First-principles data

Task: estimate the r²SCAN result for KAcSn<sub>2</sub>O<sub>6</sub> (#8).
Answer: formation energy -2.4 eV/atom

Task: estimate the HSE result for Li3Lu(BO3)2 (P-3).
Answer: theoretical band gap 6.5 eV

Q: What does HSE give for Sc4OsCl4 (C2/c)?
A: The theoretical band gap is 1.4 eV.

Task: estimate the r²SCAN result for Li<sub>2</sub>ZnGa<sub>3</sub> (#166).
Answer: share of sunlight that a flat surface absorbs 23 %, plasmonic quality −ε1/ε2 at 300 nm 0.97, reflectance at 300 nm 63 %, transmittance of daylight through a film 10 nm thick 16 % and contrast of the reflectance between polarisations at 300 nm 7 points

Task: estimate the HSE result for PbCl<sub>2</sub> (#225).
Answer: theoretical band gap 4.4 eV
In experiments on PbCl2 (orthorhombic, Pnma), the band gap is 4.88 eV (298 K).

Q: What does r²SCAN give for Li<sub>2</sub>O<sub>2</sub> (#58)?
A: The electronic permittivity is 2.53, the lowest optical vibration is 87 cm⁻¹, the highest vibration at Γ, with the longitudinal shift is 881 cm⁻¹ and the polar coupling factor 1/ε∞ − 1/ε0 is 0.249.

Q: What does a calculation of effective masses (r²SCAN on HSE06's structure, without spin-orbit coupling) give for Mg<sub>2</sub>SnO<sub>4</sub> (#65)?
A: The hole mass in the lightest direction is 1.11 mₑ, the holes' distance to the next band at their edge is 0.98 eV, the electrons' least distance to the next band, among the states near their edge is 3.46 eV and the holes' least distance to the next band, among the states near their edge is 0.24 eV.

Q: What does Boltzmann equation in PET-MAD, on a structure that the potential relaxed and DFT didn't give for SrCdAsF (P4/nmm) (temperature: 300)?
A: The share of the lattice thermal conductivity that is tunnelling between modes at 300 K by the Boltzmann equation in a learned potential is 5 %, the share of the heat-carrying phonons' scattering that is by four-phonon collisions at 300 K by the Boltzmann equation in a learned potential is 7 % and the free path beyond which half of the heat is carried at 300 K by the Boltzmann equation in a learned potential is 17.4 nm.